Calculated properties

Crystal & Symmetry & Case & Functional & Remark & Result \\
\hline
tetragonal tin monophosphide (SnP) & I4mm & (110) face, 8.1 Å film & WC & doubtful & electronic density of states near the Fermi level (within about 0.2 eV) 0.567 states/eV per atom \\
monoclinic MnFe5 & P2/m & - & GGA-PBEsol & - & electronic density of states near the Fermi level (within about 0.2 eV) 1.039 states/eV per atom; spin polarization near EF 45.01 %; maximum spin magnetic moment on a single atom 2.202 Bohr magnetons \\